Simulation summary

(100) SrMgGe surface (Pnma, orthorhombic), 15.5 Å film; SCAN (remark: doubtful: it includes the strain energy of another functional's geometry); surface energy: 1.14 J/m²
Ga₃AlN₃As (Cm, monoclinic), Cd_Al (site 1 of 2), 1 in 4; PBEsol (remark: doubtful: it relaxed to a cell whose proportions differ from the given one's by over 8%); substitution energy: 2.39 eV
(010) TiNiGe surface (Pnma, orthorhombic), 7.4 Å film; PBEsol; work function: 4.49 eV
HfPtSe₂Te₂, two-dimensional structure; LDA (remark: doubtful); E_vac − E_CBM: 4.91 eV